First-principles data

[r2SCAN+rVV10] Si32P4O74 supercell representing PSG with Si/P = 8, reaction P-O + NH3 → P-NH2 + H-O of one molecule with one P-O bond, at one 1.58 Å bond picked for a low product, with the attacked P bonded to 4 O, and the leaving O to 1 P and 1 Si at an angle of 147° to the bond, at the transition state (remark: the glass is a bond-switching model; the highest of 2 saddles; the H passes by way of another atom; a higher saddle may lie on the way): imaginary wavenumber with the rest of the glass held still = 1341 cm-1, distance from the attacked P to the leaving O = 1.61 Å, distance from the attacked P to the molecule's N = 1.86 Å, distance from the molecule's N to the transferred H = 1.30 Å, distance from the leaving O to the transferred H = 2.80 Å
[LC-ωPBE-D3(BJ)/SMD//B3LYP-D4] the aqueous oxidation of the Ge-Ge bond of GeH(GeH3)F-GeH3 (a cluster model of germanium) by HO2⁻, 3 further explicit waters, etchant at 1 mol/L, multistep oxidation (remark: this method missed its lab check): Gibbs energy of the reactant complex relative to the separated reactants (25 °C) = 21.9 kJ/mol, Gibbs energy of the intermediate relative to the separated reactants (adduct, 25 °C) = -9.4 kJ/mol, Gibbs energy of the second transition state relative to the separated reactants (Ge-O forms, Ge-Ge breaks and O-O breaks, 25 °C) = 103.3 kJ/mol, Gibbs energy of the product complex relative to the separated reactants (25 °C) = -377.0 kJ/mol
[r2SCAN] amorphous mixed oxide of indium, gallium and zinc in the atomic proportions 1:3:6, O atom (bonded to 1 Ga and 3 Zn; 3.23 Å from the defect) at an O vacancy (charge 0; the missing O was bonded to 1 Ga and 3 Zn; nearest metals Ga at 1.6 Å, Zn at 1.6 Å, Zn at 1.9 Å, Zn at 2.5 Å and Zn at 3.3 Å) (remark: not checked against measurements; a learned potential made the glass; with the core hole its sign may differ): initial-state O 1s binding-energy shift (relative to its element's mean in the defect-free film) = 0.36 eV, initial-state O 1s binding-energy shift (relative to the same atom without the defect) = -0.19 eV
[r2SCAN] Si3Ge (P-4m2) doped with boron to 7.5×10²⁰ cm⁻³ (2.08% of the silicon sites), ordered alloy, periodic array of neutral dopants, site beside 4 Si, at the undoped r2SCAN lattice, site symmetry -42m, no spin-orbit coupling (remark: the same calculation in HSE06 missed its lab check; another form is close in energy, and other methods may prefer it): optical effective mass along c (undoped host with as many holes in rigid bands) = 0.343 m_e, optical effective mass perpendicular to c (undoped host with as many holes in rigid bands) = 0.344 m_e
[r2SCAN] HfB2 (P6/mmm), interstitial Cu (remark: not checked against measurements; may not be converged with the cell's size; it pushes an atom of B off its site): solution energy (against bulk Cu) = 7.31 eV
[LC-ωPBE-D3(BJ)/SMD//B3LYP-D4] breaking of the Si-N bond of the SiN_x model cluster Si(NH2)(OH)2-NHSiH3 by the HF/H3O⁺ pair in water, 3 more waters included explicitly, 1 mol dm⁻³ etchant with its components already associated, proceeds associatively (remark: this method missed its lab check; no saddle was found, so a constrained structure stands in for it): Gibbs energy of the third transition state relative to the separated reactants (Si-N breaks, 25 °C) = -48.4 kJ/mol
[ωB97M-V//ωB97X-D3(BJ)] the gas-phase dissociative ionization e⁻ + BFI → BF⁺ + I + 2 e⁻ (remark: not checked against measurements): thermochemical threshold energy at 0 K = 12.17 eV
[ωB97X-D3(BJ)] gaseous Te(CF3)Cl, name: chloro(trifluoromethyl)tellurium: Te-C distance = 2.159 Å, Te-Cl distance = 2.309 Å, C-Te-Cl angle = 94 degrees
[r2SCAN on r2SCAN+rVV10 geometries] free-standing (101)-cut membrane of rutile-structured GeO2 (P42/mnm) comprising 6 cationic layers, (2×1) surface cell of 46 Å², 2 H2O adsorbed per side (remark: not checked against measurements): energy relative to the bulk rutile (P42/mnm) phase and free H2O at 0 K = 137.5 meV per cation
[rev-vdW-DF2] splitting of adsorbed H2 into 2 adsorbed hydrogen atoms on the molybdenum (110) surface carrying 1.7 (CH3)3CN species per square nanometer, slab area 1.75 × 10⁻¹⁴ cm² per cell (remark: this method missed its lab check on clean surfaces' barriers): activation barrier from the adsorbed reactant = 0.07 eV, reverse activation barrier from the separately adsorbed products = 1.21 eV, energy of the transition state relative to the gas-phase reactant = -0.32 eV
[transition-state theory on rev-vdW-DF2//r2SCAN+rVV10] clean Si0.5Ge0.5(001)-(2×1) surface of a layer commensurate with the silicon lattice (−2.0% in-plane strain), reaction SiH4(g) → SiH3* + H* (dissociative adsorption) at the two atoms of one dimer (bare Si and bare Si), slab model with a 2.36 nm² lateral cell (remark: r2SCAN+rVV10 missed its lab check on barriers; one random arrangement of the alloy): log10 of the rate of crossing the barrier in s⁻¹ (from the gas at 1 Torr, per free site, 400 °C) = 1.9, log10 of the rate of crossing the barrier in s⁻¹ (from the gas at 1 Torr, per free site, 600 °C) = 2.2, log10 of the rate of crossing the barrier in s⁻¹ (from the gas at 1 Torr, per free site, 800 °C) = 2.4, log10 of the rate of crossing the barrier in s⁻¹ (from the gas at 1 Torr, per free site, 1000 °C) = 2.6, log10 of the rate constant of crossing the barrier in s⁻¹ (from the adsorbed state, 400 °C) = 8.8, log10 of the rate constant of crossing the barrier in s⁻¹ (from the adsorbed state, 600 °C) = 9.6
[ωB97X-D3(BJ)] gaseous PdH⁻, singlet, anion of: palladium monohydride: zero-point energy = 0.113 eV, harmonic wavenumber = 1830 cm-1